{"formula": "butanal adsorbed on hydroxylated monoclinic HfO2(-111), with 2.3 terminal OH and 2.3 bridging OH per nm²", "case": "not dissociated, surface concentration 0.76E14 cm-2", "xc": "r²SCAN+rVV10", "remark": "a bond of the surface opens", "deformation energy of the surface [eV]": 1.50, "adsorbate preparation energy [eV]": 1.70, "interaction energy between the deformed adsorbate and the deformed surface [eV]": -4.75, "nonlocal dispersion contribution to the adsorption energy [eV]": -0.38}
{"formula": "F2 adsorbed on silicon (100)-(2×1) terminated with one Cl per dimer atom", "case": "not dissociated, surface concentration 0.85E14 cm-2", "xc": "r²SCAN+rVV10", "remark": "at best metastable, as a reacted form is lower in r2SCAN+rVV10", "deformation energy of the surface [eV]": 0.00, "adsorbate preparation energy [eV]": 0.01, "interaction energy between the deformed adsorbate and the deformed surface [eV]": -0.14, "nonlocal dispersion contribution to the adsorption energy [eV]": -0.07, "ΔE_ZPE on adsorption [eV]": 0.01, "highest adsorbate harmonic frequency [cm⁻¹]": 909}
{"formula": "SiMe3(NEt2) adsorbed on dried amorphous SiO2, with strained, exposed Si and 1.4 free OH per nm²", "case": "not dissociated, surface concentration 0.69E14 cm-2", "xc": "r²SCAN+rVV10", "remark": "one small patch, and a learned potential made the glass; the surface is metastable, as it has a lower form", "deformation energy of the surface [eV]": 1.31, "adsorbate preparation energy [eV]": 0.56, "interaction energy between the deformed adsorbate and the deformed surface [eV]": -3.55, "nonlocal dispersion contribution to the adsorption energy [eV]": -0.63}
{"formula": "Co(EtCp)2 adsorbed on hydroxylated α-Al2O3(0001), with 15.3 bridging OH per nm²", "case": "not dissociated, surface concentration 0.73E14 cm-2", "xc": "r²SCAN+rVV10", "deformation energy of the surface [eV]": 0.02, "adsorbate preparation energy [eV]": 0.05, "interaction energy between the deformed adsorbate and the deformed surface [eV]": -1.07, "nonlocal dispersion contribution to the adsorption energy [eV]": -0.63}
{"formula": "InMe3 adsorbed on bare θ-TaN(0001), ending in Ta", "case": "not dissociated, surface concentration 1.12E14 cm-2", "xc": "r²SCAN+rVV10", "remark": "the surface is metastable, as it has a lower form; at best metastable, as a reacted form is lower in r2SCAN+rVV10", "deformation energy of the surface [eV]": 0.09, "adsorbate preparation energy [eV]": 0.17, "interaction energy between the deformed adsorbate and the deformed surface [eV]": -0.85, "nonlocal dispersion contribution to the adsorption energy [eV]": -0.43}
{"formula": "SiMe3(NHSiMe3) adsorbed on amorphous Si3N4 with 4.3 NH2 and 4.3 NH per nm²", "case": "not dissociated, surface concentration 0.86E14 cm-2", "xc": "r²SCAN+rVV10", "remark": "one small patch, and a learned potential made the glass; the surface is metastable, as it has a lower form", "deformation energy of the surface [eV]": 0.05, "adsorbate preparation energy [eV]": 0.04, "interaction energy between the deformed adsorbate and the deformed surface [eV]": -0.90, "nonlocal dispersion contribution to the adsorption energy [eV]": -0.61}
{"formula": "AlMe2Cl adsorbed on bare rutile TiO2(110)", "case": "not dissociated, surface concentration 0.87E14 cm-2", "xc": "r²SCAN+rVV10", "deformation energy of the surface [eV]": 0.85, "adsorbate preparation energy [eV]": 0.96, "interaction energy between the deformed adsorbate and the deformed surface [eV]": -3.91, "nonlocal dispersion contribution to the adsorption energy [eV]": -0.40}
{"formula": "CF3COOH on the Ru(0001) surface covered by one monolayer of H occupying fcc threefold hollows", "case": "not dissociated, surface concentration 0.99E14 cm-2", "xc": "r²SCAN+rVV10", "remark": "at best metastable, as a reacted form is lower in r2SCAN+rVV10", "deformation energy of the surface [eV]": 0.00, "adsorbate preparation energy [eV]": 0.01, "interaction energy between the deformed adsorbate and the deformed surface [eV]": -0.42, "nonlocal dispersion contribution to the adsorption energy [eV]": -0.30}